Simulation summary

Within GGA-PBE, a neutral H interstitial in ScIn3N4 (space group Pm-3m) (32-atom cell, from the pure elements) (remark: doubtful: it includes the strain energy of another functional's geometry) is found to have a formation energy of 1.57 eV. Within GGA-PBE, a ScB2N3(110) slab (space group C2/m) (7.6-Å-thick slab) is found to have an ionisation energy of 4.93 eV. an alpha-Sr2VO4(001) slab (18.8-Å-thick slab) was studied in GGA-PBE, where its magnetization M equals 0.11 μB/atom. A neutral N self-interstitial in Ge2SiN4 (space group Cc) (28-atom simulation cell, with respect to the elemental phases) was studied in PW91 (remark: doubtful: it includes the strain energy of another functional's geometry), where its formation energy equals 3.67 eV. Within PBE+D3(BJ), Td-tungsten ditelluride is found to have a volume per atom of 24.5 Å3/atom. Within r²SCAN, a Cd dopant on an In site (next to 1 As, 2 P and 1 Sb) in In6P4SbAs (space group P2) (substitution level 1/12) is found to have a lattice constant a of 5.999 Å, a lattice parameter b of 6.004 Å, a unit-cell edge length c of 9.648 Å, an average distance from the dopant site to its 4 nearest neighbors of 2.641 Å and a volumetric strain based on volume per atom of -0.315 %. Within LDA, a 2D sheet of nickel bromide (space group R-3m) (3-layer stack) is found to have an ionisation energy of 5.96 eV. a RhCuF8(100) slab (space group Imm2) (6.2-Å-thick slab) was studied in r2SCAN+rVV10, where its maximum site-projected spin moment equals 0.828 μB. ZrSnS4 (space group P2/m) was studied in PET-OMat-S+D3(BJ) (machine-learned potential), where its compression modulus equals 40 GPa. Sn2BiSb3Te8 (space group Cm) was studied in GLLB-SC, where its orientationally averaged effective hole mass (harmonic average) equals 0.067 m0. a TiCrO4(010) slab (space group Cmmm) (13.0-Å-thick slab) was studied in GGA-PBE, where its electronic density of states near the Fermi level (within about 0.2 eV) equals 0.317 states/eV per atom, its spin polarisation in the vicinity of the Fermi level equals 100 % and its maximum site-projected spin moment equals 2.142 μB. Within optB86b-vdW, a sheet of Mo2SSe3 (space group P21/m) (2 layers) is found to have an orientationally averaged effective hole mass (harmonic average) of 1.377 m0. Within GGA-PBE, a Mg dopant on a Sc site in ScB3O6 (space group C2) (substitution level 1/4) is found to have a lattice constant a of 6.179 Å, a lattice parameter b of 5.976 Å, a unit-cell edge length c of 6.487 Å, an average distance from the dopant site to its 6 nearest neighbors of 2.235 Å and a volumetric strain based on volume per atom of 0.421 %. Ti4Al2CN (space group P-3m1) was studied in GGA-PBEsol, where its electronic density of states near the Fermi level (within about 0.2 eV) equals 0.439 states/eV per atom. Within r²SCAN, an As dopant on a Si site (site 1 of 4) in TiTaSi4 (space group C2) (substitution level 1/20) is found to have a ΔE_sub of 1.05 eV. Within LDA, Ru2CoCuAl8 (space group P4/mmm) is found to have an electronic density of states near the Fermi level (within about 0.4 eV) of 0.391 states/eV per atom. A neutral Te vacancy (next to 3 Sb) in ScGe2SbTe5 (space group P3m1) (36-atom simulation cell, with respect to the elemental phases) was studied in PET-OMAD-S (machine-learned potential) (remark: doubtful: it includes the strain energy of another functional's geometry), where its formation energy equals 1.33 eV. Within GGA-PBE, the (110) surface of Ni2AuBi (space group Fm-3m) (8.9 Å film) is found to have a workfunction of 4.41 eV. Ga2TeS (space group R3m) was studied in PBEsol+D3, where its orientationally averaged effective hole mass (harmonic average) equals 0.384 m0. Ga2AlPAs2 (space group P3m1) was studied in TASK, where its calculated widest DOS gap near the Fermi level EF equals 2.078 eV and its calculated HOMO-LUMO energy gap ΔEHL equals 2.078 eV. Within MACE-MPA-0 (machine-learned potential), ScInGa2O6 (space group R3) is found to have a volume per atom of 11.2 Å3/atom. Within GGA-PBEsol, the (10-10) surface of 1T-NiTe2 (space group P-3m1) (6.7 Å film) is found to have a γ_surf of 0.62 J m⁻². Within HSEsol, YScN2 (space group C2/m) (remark: doubtful: the step to a band edge, which was taken from another method's bands, may not hold here) is found to have a calculated bandgap energy of 0.86 eV. A 2D sheet of Fe4SeS3 was studied in PET-OMat-S (machine-learned potential) (remark: doubtful: the cell and its end members may not have kept one structure), where its mixing enthalpy ΔH_mix with respect to FeS and FeSe in the same 2D structure equals -2.227 meV atom⁻¹.